Calculated properties

At the PBE level, Ni$_{2}$W$_{3}$ (P4/mmm, no. 123) shows a mass density of 15.84 g/cm^3, a mean nearest-neighbour (NN) spacing of 2.658 Å, a lattice parameter a of 2.679 Å, a c-axis length of 19.53 Å and a ⟨d⟩ from the W site to its 12 NNs of 2.736 Å.

According to PET-OMAD-S (machine-learned potential), BiPtLu (P4$_{2}$/mmc, no. 131) has an atomic volume of 25 Å³ per atom.

At the GW (G₀W₀@PBE) level, HfAl$_{2}$CdO$_{6}$ (P$\bar{3}$m1, no. 164) shows a computed band gap of 3.3 eV.

According to PBE, a nanosheet of BiSbSeTe$_{2}$ has a computed direct band gap of 0.997 eV.

At the PBEsol level, Ti$_{2}$VHfO$_{8}$ (P2, no. 3) shows a largest atomic spin magnetic moment of 0.884 μB.

According to PBE+D3(BJ), ordered WS$_{1.5}$Te$_{0.5}$ (P3m1, no. 156) has an atomic volume of 19 Å³ per atom.

At the PET-OMAD-S (machine-learned potential) level, alpha-LiFeO2-type InLiO$_{2}$ (ε_[001] = +1%, uniaxial) (remark: without LO-TO splitting) shows a highest optical phonon frequency at Γ of 558 cm⁻¹.

According to GFN1-xTB (tight binding), SnGe$_{4}$Si (P3m1, no. 156) (biaxially strained by -2.25% in the (11$\bar{2}$0) plane) (remark: without LO-TO splitting) has a highest optical phonon frequency at Γ of 364 cm⁻¹.

At the PET-MAD-S 1.6 (machine-learned potential) level, WHfCs$_{2}$Cl$_{6}$ (P$\bar{3}$m1, no. 164) shows a wavenumber of the lowest-lying optical phonon at the Brillouin zone centre (negative if imaginary) of -63.76 cm⁻¹.

According to PBE0@PBE, a nanosheet of GaSe has a computed band gap of 3.7 eV.

According to LDA, Ga$_{2}$InN$_{3}$ (Cm, no. 8) (Cm site ordering, fraction of unlike pairs = 44%) (remark: doubtful: it includes the strain energy of another functional's geometry) has an energy relative to the Cm ordering with 50% unlike pairs of 20.73 meV/atom.

At the LDA level, MnS (Cmc21) (+1.5% uniaxial strain along [100]) shows a magnetic moment of 0.0 Bohr magnetons per atom.

According to PBEsol, B-Nb$_{2}$O$_{5}$ (ε_[010] = -1%, uniaxial) has a computed band gap of 2.4 eV. Experiment gives unstrained Nb2O5 (phase not stated) a band gap of 3.4 eV (approximate).

At the PW91 level, BiAg$_{2}$PO$_{6}$ (R3, no. 146) (ε_[0001] = +1.2%, uniaxial) (remark: doubtful) shows a density of states within about 0.2 eV of the Fermi energy of 0.163 states/eV per atom.

At the PET-MAD-S 1.6 (machine-learned potential) level, TiTaGeSi$_{3}$ (C2, no. 5) shows a formation energy per atom of -0.4 eV per atom.

According to PBE, CdZnS2 (P-4m2) has a computed band gap of 1.4 eV.